DFT results

| formula | space group | method | effective mass m* of electrons along the axis of largest mass from the HSE06 hybrid functional [m_0] | smallest HSE06 direct gap between the first and second conduction bands near the band edge [eV] | assured DOS mass md* for electrons from HSE06 [m_0] | minimum vertical separation between the two lowest conduction bands near the CBM (HSE06, up to 5 eV) [eV] |
|---|---|---|---|---|---|---|
| Ga2Ge2O7 | P2/m, monoclinic | HSE06 hybrid DFT | 0.34 | 1.12 | 0.29 | 1.12 |